Computed values

With r2SCAN, we obtain for Ba8PdAu2 (C2/m) an elastic stiffness constant C11 of 23.9 GPa, an elastic stiffness constant C12 of 13.9 GPa, an elastic stiffness constant C13 of 9.6 GPa, an elastic stiffness constant C22 of 22.2 GPa, an elastic stiffness constant C23 of 8.5 GPa and an elastic stiffness constant C33 of 27.4 GPa.
With r2SCAN, we obtain for Sr3Al4O9 (P-1) an elastic stiffness constant C11 of 145 GPa, an elastic stiffness constant C12 of 54.2 GPa, an elastic stiffness constant C13 of 78.2 GPa, an elastic stiffness constant C22 of 155 GPa, an elastic stiffness constant C23 of 50.7 GPa and an elastic stiffness constant C33 of 163 GPa.